* gas-phase ion-pair formation e⁻ + ZnMe2(NH3) → ZnMe(NH3)⁺ + CH3⁻ + e⁻: B2GP-PLYP-D3(BJ)//ωB97X-D3(BJ) (remark: not checked against measurements) thermochemical threshold energy at 0 K 8.08 eV
* amorphous In-Zn oxide (In:Zn = 1:3), O atom (bonded to 2 In and 2 Zn; to 2 In and 1 Zn without the defect; 3.48 Å from the defect) at an O vacancy (charge 0; the missing O was bonded to 2 In and 2 Zn; nearest metals Zn at 1.5 Å, In at 1.9 Å, In at 2.4 Å, Zn at 2.6 Å and Zn at 3.0 Å): DFT-r2SCAN (remark: not checked against measurements; a learned potential made the glass; it may ionize in a larger cell; includes a lasting rearrangement of the glass; with the core hole its sign may differ) initial-state O 1s binding-energy shift (relative to its element's mean in the defect-free film) -0.57 eV, initial-state O 1s binding-energy shift (relative to the same atom without the defect) 0.17 eV
* the reaction Ru(C6H6)(tmm)* + O* → Ru(C6H6)* + CH2C(CH2)CH2O* on Ru(0001), tmm: trimethylenemethane: r²SCAN+rVV10//rev-vdW-DF2 (remark: this method puts whole depositions too far uphill) reaction energy (each species adsorbed separately) -1.64 eV
* reaction Co(tmeda)Cl* → Co(tmeda)* + Cl* on Al/Co-terminated CoAl(110), tmeda: tetramethylethylenediamine: optB88-vdW//rev-vdW-DF2 (remark: the same calculation in rev-vdW-DF2 missed its lab check; the program warned about an electronic state) activation barrier from the adsorbed reactant 0.04 eV
* amorphous SiO<sub>2</sub> with 4.1 OH groups/nm², Cl atom (in Cl2Ta; bonded to Ta; accepting an H bond from O) of the adsorbed product of the step O-H* + (O)2TaCl3* → (O)3TaCl2* + HCl (earlier: TaCl5 binds at O-H and loses Cl as HCl, then the grafted group loses Cl as HCl to another O-H), θ = 0.69 nm⁻²: PBEsol ΔSCF on r²SCAN+rVV10 geometries (remark: not checked against measurements; one small patch, and a learned potential made the glass; the surface is metastable, as it has a lower form; the product may have lower forms) core-level Cl 2p3/2 binding-energy shift (relative to Cl bonded to Ta in gaseous TaCl5, the mean over its unlike such atoms) -1.02 eV
* W(CO)<sub>6</sub> adsorption complex on Si<sub>0.5</sub>Ge<sub>0.5</sub>(100)-(2x1) at an hydrogen coverage of one atom per dimer atom, 0.82 intact molecules per nm²: HSE06-D3//r²SCAN+rVV10 (remark: not checked against measurements; one random arrangement of the alloy) adsorption energy (negative if bound) -0.59 eV
* gas-phase dissociative electron attachment e⁻ + ZrCpCl → ZrCl + Cp⁻: PBE0-D3(BJ)//ωB97X-D3(BJ) (remark: not checked against measurements; a ground state's spin is unsure) thermochemical threshold energy at 0 K 3.18 eV
* Σ9 (771)/(-5-57)[1-10] asymmetric tilt grain boundary in rock-salt TiN: DFT-r2SCAN (remark: not checked against measurements) work of cleaving the perfect crystal on the boundary's planes 6.29 J/m²
* aqueous Ge(OH)<sub>3</sub>-OSiH<sub>3</sub> + H<sub>2</sub>SO<sub>4</sub> reaction (Ge–O cleavage, SiGe oxide cluster model), 1 M pre-complexed etchant, +3 explicit H2O, associative route: ωB97M-V/SMD//B3LYP-D4 (remark: this method missed its lab check) electronic energy of the reactant complex relative to the separated reactants -58.3 kJ/mol, electronic energy of the first transition state relative to the separated reactants (Ge-O forms and H transfer) -22.4 kJ/mol, electronic energy of the first intermediate relative to the separated reactants (adduct) -60.3 kJ/mol, electronic energy of the second transition state relative to the separated reactants (H transfer) -31.2 kJ/mol, electronic energy of the second intermediate relative to the separated reactants (adduct) -35.1 kJ/mol, electronic energy of the third transition state relative to the separated reactants (H transfer) -26.7 kJ/mol
* gas-phase dissociation SiH3(NEtMe) → SiH3 + NEtMe: B2GP-PLYP-D3(BJ)//ωB97X-D3(BJ) (remark: not checked against measurements) bond dissociation energy at 0 K 3.76 eV
* uncovered, distorted (100) face of TaN in its cubic phase, N atom (in N2; bonded to N, and to Ta of the surface) of reacted N2O (split into N2 (on Ta) and O (on Ta)), θ = 0.65 nm⁻²: PBEsol ΔSCF on r²SCAN+rVV10 geometries (remark: not checked against measurements; the thin slab distorts; the surface is metastable, as it has a lower form; the slab is probably too thin, so it may be 0.4 eV off; other products may be lower) core-level N 1s binding-energy shift (relative to N bonded to N in gaseous N2O, after adding the adsorbate-free surface's work function) -4.80 eV
* c-In<sub>2</sub>O<sub>3</sub>, point defect Ga<sub>i</sub>, in the energetically most favorable arrangement on its migration route: DFT-HSE06 (remark: a rival form or path lies close; not checked against measurements) lowest principal value of the elastic dipole (positive if it expands the crystal) (charge +3, Fermi level at the valence band top) 20.5 eV, middle principal value of the elastic dipole (positive if it expands the crystal) (charge +3, Fermi level at the valence band top) 23.2 eV, highest principal value of the elastic dipole (positive if it expands the crystal) (charge +3, Fermi level at the valence band top) 26.7 eV
* single Co adatom on Cu(111) with 0.25 ML Si substituted into the top layer: transition-state theory on PBEsol with r²SCAN+rVV10's prefactor (remark: not checked against measurements; the added element's arrangement is assumed; the prefactor is assumed, and may be tenfold off) rate per path of exchange with a surface atom (25 °C) 0.00013 s⁻¹, rate per path of exchange with a surface atom (100 °C) 0.24 s⁻¹, rate per path of exchange with a surface atom (250 °C) 1400 s⁻¹, rate per path of exchange with a surface atom (400 °C) 170000 s⁻¹
* Cu cluster with 4 atoms on H-covered Si(111), at one H per top Si atom, not reacted with the substrate: RPA@PBEsol//r²SCAN+rVV10 (remark: rests on an intact structure that is metastable against reacting with the surface; not checked against measurements; its convergence wasn't tested) energy of the heaped or upright form less the flat-lying form 0.14 eV
* gaseous SeCl: PBE0-D3(BJ) Se-Cl distance (centre to ligand) 2.117 Å, intrinsic atomic orbital charge on the central Se 0.13 e, Bader charge on the central Se 0.30 e
* gas-phase ion-pair formation e⁻ + In(iPr)2 → In(iPr)⁺ + iPr⁻ + e⁻: r²SCAN-D4//ωB97X-D3(BJ) (remark: not checked against measurements) thermochemical threshold energy at 0 K 7.60 eV
* Au [Fm-3m], jump of one solute Pd atom into a neighboring Au vacancy, 2.92 Å jump with fractional vector 0, 0.5, 0.5: PBEsol + a wind-force scattering model (remark: the same calculation in r2SCAN missed its lab check) electron-wind coefficient K, the wind's effective charge times the resistivity (negative if pushed along the electron flow) (current along the jump) -69 μΩ cm
* one Pd atom on free-standing monolayer h-BN with a single B vacancy whose 3 rim atoms are replaced by O: HSE06+rVV10 on r²SCAN+rVV10 geometries (remark: not checked against measurements) barrier to pass through the sheet from where it lands 2.68 eV
* amorphous Al<sub>2</sub>O<sub>3</sub> with 7.2 OH/nm², reaction HfCp2Me2 → Hf(C5H5)2Me* + Me* (HfCp2Me2 = bis(cyclopentadienyl)dimethylhafnium), surface cell area 1.11 nm², p = 10 Pa: transition-state theory on r²SCAN+rVV10 (remark: this method missed its lab check on sticking probabilities; includes a surface proton's move; one patch of a glass that a learned potential made; other bonds change too; the product can fall back, so it assumes a further step that takes 1 s; the slab has a lower form; with estimated vibrations) log10 of the net rate per site in s⁻¹, ignoring competing reactions (150 °C) -5.4, log10 of the net rate per site in s⁻¹, ignoring competing reactions (250 °C) -4.9, log10 of the net rate per site in s⁻¹, ignoring competing reactions (350 °C) -4.6, log10 of the net rate per site in s⁻¹, ignoring competing reactions (450 °C) -5.5
* CuPtAsS<sub>2</sub> [Cmc2<sub>1</sub>], r2SCAN cell and atomic positions, with b > c > a: DFT-PBEsol (remark: its Fermi surface is small, so slight doping could change this greatly; it has a gap, or nearly one, in some functional, so may be no metal) mean Fermi velocity 3.15 ×10⁵ m/s
* bare Rh(111) slab, reacted HCl (split into Cl (on Rh) and H (on Rh)), θ = 1.01 nm⁻²: r²SCAN on r²SCAN+rVV10 geometries (remark: other products may be lower) work function with the adsorbate 5.25 eV
* InGaZnO<sub>4</sub> [P2/m], point defect Sb<sub>Ga</sub>, Ga and Zn ordered in rows, charge +1, spin 1/2, about Cs symmetry, nucleus: O with 1 Sb at 2.02 Å and 3 In at 2.25 to 2.27 Å, 2.02 Å from the atom with the most spin: r²SCAN on HSE06 geometries (remark: this charge is never the stable one; in a test radical the isotropic part was over 25% off the all-electron value) isotropic ¹⁷O hyperfine coupling a -86.9 MHz, axial ¹⁷O hyperfine coupling b (A∥ = a + 2b) -14.2 MHz
* InMe3 adsorbed on fluorinated monoclinic HfO2(-111), with 18.3 F per nm², coverage 0.76 per nm², reacted: split into InC2H6 (on F) and CH3 (on Hf), 1 In-C bond opened: r²SCAN+rVV10 (remark: not checked against measurements; the surface is metastable, as it has a lower form; other products may be lower) reactive adsorption energy from the gas (negative if exothermic) -1.41 eV
* coherently strained Pt film on bare TiC(100): DFT-PBEsol (remark: the same calculation in r2SCAN+rVV10 missed its lab check on wetting) energy per atom to add monolayer 1 from the unstrained bulk metal (negative if it wets) 0.33 eV, energy per atom to add monolayer 2 from the unstrained bulk metal 0.01 eV, energy per atom to add monolayer 3 from the unstrained bulk metal 0.18 eV, change in surface energy from the first monolayer, against the bulk metal 0.57 J/m²